Calculated properties

rev-vdW-DF2 run on formation of COOH* and H* from HCOOH* on the Ru(0001) slab with Cp preadsorbed at a surface density of 1.9 nm⁻², in-plane cell area 1.59 nm² (remark: this method missed its lab check on clean surfaces' barriers; the clean surface's cell may differ in width) finished: ΔΔE_TS (covered − clean, each vs. gas phase) = 0.04 eV
PBEsol run on hydroxylated (0001) surface of hexagonal La2O3 with 10.0 OH groups per square nanometer, band of the symmetric Hf-O stretch of O bonded to Hf and three La (mixed with the La-O stretch of O bonded to Hf and three La; one mode per cell) at the reacting site after the step O-H* + O-HfCl3* → (O)2HfCl2* + HCl (earlier: HfCl4 binds at O-H and loses Cl as HCl), in-plane cell area of 1.2 nm² (remark: not checked against measurements; one of several forms of this termination; the product may have lower forms; rough, from few k-points) finished: IR band intensity per simulation cell (sum over both field directions parallel to the surface) = 220 km/mol
r2SCAN ΔSCF run on zinc-blende CdTe, P incorporated on the Te sublattice (P_Te), charge -1, atom: Cd with 1 P at 2.51 Å and 3 Te at 2.90 Å, 2.5 Å from the defect (remark: such values missed their lab check, which had only other elements) finished: Cd 3d core-level binding energy shift from the defect-free crystal = -0.57 eV, initial-state term of ΔEB(Cd 3d) (defective minus perfect crystal) = -0.54 eV, final-state relaxation contribution to the Cd 3d BE shift from the perfect-lattice value = -0.03 eV
r2SCAN run on a-In-Ga-Zn-O (In:Ga:Zn = 1:3:6) containing an O_i defect, where at net charge 0 the defect is a peroxide dumbbell, its two O ends bound to Zn at 1.96/1.98 Å and 2.01/2.07 Å respectively (remark: a learned potential made the glass; not checked against measurements, and a related check on crystals missed; one site in one model; includes a lasting rearrangement of the glass) finished: transition level (0/2-) above Ev = 0.57 eV